DFT results

According to PBE, tetragonal Ga₂Dy₃ (space group #127) (nonmagnetic calculation) has a volume of 25 Å³ per atom.